Within PBE+D3(BJ), Bi5AsSe3Te3 (space group P3m1) (+3% biaxial strain parallel to (0001), zero out-of-plane strain) is found to have an energy relative to the unstrained cell of 16.07 meV/atom and a mean in-plane stress, positive in tension of 2.829 GPa.
Within EAM (force field), Fe5Co3 (space group Im-3m) (+1.6% biaxial strain in the (001) plane, other dimensions held) is found to have an energy relative to the unstrained cell of 6.924 meV/atom and a mean in-plane stress, positive in tension of 5.887 GPa.
CuAu-ordered Ga0.5Al0.5N (+2% biaxial strain parallel to (001), zero out-of-plane strain) was studied in RPBE, where its energy relative to the unstrained cell equals 10.85 meV/atom and its mean in-plane stress, positive in tension equals 7.186 GPa.
Within CHGNet 0.3.0 (machine-learned potential), ordered Mg0.25Zn0.75O (space group Amm2) (+2.25% uniaxial strain parallel to [001]) is found to have an energy relative to the unstrained cell of 1.514 meV/atom and a uniaxial stress, positive in tension of 1.765 GPa.
Within EAM (force field), Ni5Fe (space group P-3m1) (+2.4% uniaxial strain parallel to [0001]) is found to have an energy relative to the unstrained cell of 5.463 meV/atom and a uniaxial stress, positive in tension of 6.443 GPa.
Within PET-OMat-S (machine-learned potential), WNbSi4 (space group C2/m) (+0.75% isotropic strain within the (100) plane) is found to have an energy relative to the unstrained cell of 2.401 meV/atom and a mean in-plane stress, positive in tension of 3.354 GPa.
Within Tersoff (force field), GeSi7 (space group R3) (+2.25% shear strain between [1-100] and [0001]) is found to have an energy relative to the unstrained cell of 1.170 meV/atom and a shear stress of 0.896 GPa.
Na3BS3 (sodium orthothioborate) (space group C2/c) (+4.5% [001]/[010] shear strain) was studied in GGA-PBEsol, where its energy relative to the unstrained cell equals 1.260 meV/atom and its shear stress equals 0.442 GPa.
Within MACE-MPA-0 (machine-learned potential), ordered Si0.5Ge0.5 (space group Pmma) (+1.8% [010]/[100] shear strain) is found to have an energy relative to the unstrained cell of 0.682 meV/atom and a shear stress of 0.559 GPa.
Within SevenNet-0 (machine-learned potential), ZnNi4O5 (space group Immm) (+3% isotropic strain within the (001) plane) is found to have an energy relative to the unstrained cell of 14.83 meV/atom and a mean in-plane stress, positive in tension of 8.419 GPa.
Within GFN1-xTB (tight binding), ordered Sn0.25Si0.75C (space group P3m1) (-1.5% isotropic strain within the (0001) plane) is found to have an energy relative to the unstrained cell of 8.417 meV/atom and a mean in-plane stress, positive in tension of -7.826 GPa.
ordered AlSb0.25As0.75 (space group P-43m) (+1.5% isotropic strain within the (001) plane) was studied in GGA-PBE, where its energy relative to the unstrained cell equals 3.271 meV/atom and its mean in-plane stress, positive in tension equals 1.395 GPa.
Sn2PbBaO6 (space group Amm2) (+1% biaxial strain parallel to (001), zero out-of-plane strain) was studied in PET-OMAD-S+D3(BJ) (machine-learned potential), where its energy relative to the unstrained cell equals 2.986 meV/atom and its mean in-plane stress, positive in tension equals 3.415 GPa.
GaAlO3 (space group R3m) (+2% biaxial strain in the (0001) plane) was studied in MACE-MPA-0 (machine-learned potential), where its energy relative to the unstrained cell equals 10.93 meV/atom and its mean in-plane stress, positive in tension equals 8.430 GPa.
ScPb2NbO6 (space group Pmm2) (+4.5% shear strain between [010] and [001]) was studied in SevenNet-0 (machine-learned potential) (remark: doubtful: the cells may differ in a second way, such as a distortion that only some of them made, so their differences needn't come from the stated change), where its energy relative to the unstrained cell equals 3.653 meV/atom and its shear stress equals 1.823 GPa.
A two-dimensional (2D) nanosheet of SnSb2Te4 (biaxially strained in plane by +1.5%) was studied in PET-MAD-S 1.6 (machine-learned potential), where its energy relative to the unstrained cell equals 2.517 meV/atom and its mean in-plane stress, positive in tension equals 1.126 N/m.
Within GGA-PBEsol, AlZr2NbO8 (space group I-4) (-1% uniaxial strain along [001]) is found to have an energy relative to the unstrained cell of 1.095 meV/atom and a uniaxial stress, positive in tension of -3.017 GPa.
A two-dimensional (2D) nanosheet of ordered TiSe1.5S0.5 (biaxially strained in plane by +1.5%) was studied in PET-MAD-S 1.6+D3(BJ) (machine-learned potential), where its energy relative to the unstrained cell equals 4.626 meV/atom and its mean in-plane stress, positive in tension equals 1.411 N/m.
Within rev-vdW-DF2, h-boron nitride (-1.5% isotropic strain within the (0001) plane) is found to have an energy relative to the unstrained cell of 14.40 meV/atom and a mean in-plane stress, positive in tension of -17.51 GPa.
Within PET-OMat-S (machine-learned potential), NiCo2Fe3 (space group P4/mmm) (-3.6% isotropic strain within the (001) plane) is found to have an energy relative to the unstrained cell of 2.996 meV/atom and a mean in-plane stress, positive in tension of -0.125 GPa.
PbSiGe2 (space group P-4m2) (under uniaxial strain of +2.4% in the [100] direction, other dimensions fixed) was studied in PET-OMat-S (machine-learned potential), where its energy relative to the unstrained cell equals 3.802 meV/atom and its uniaxial stress, positive in tension equals 1.904 GPa.
Within GGA-PBE, Al2GaYN4 (space group P3m1) (-3% uniaxial strain parallel to [0001]) is found to have an energy relative to the unstrained cell of 9.069 meV/atom and a uniaxial stress, positive in tension of -7.196 GPa.
Within PET-OMat-S (machine-learned potential), SnAuNi2 (space group P4/mmm) (+1.2% isotropic strain within the (001) plane) is found to have an energy relative to the unstrained cell of 1.255 meV/atom and a mean in-plane stress, positive in tension of 1.078 GPa.
Within PET-MAD-S 1.6 (machine-learned potential), Au3CuSn4 (space group P-3m1) (+2.4% uniaxial strain along [1-100]) is found to have an energy relative to the unstrained cell of 1.852 meV/atom and a uniaxial stress, positive in tension of 1.140 GPa.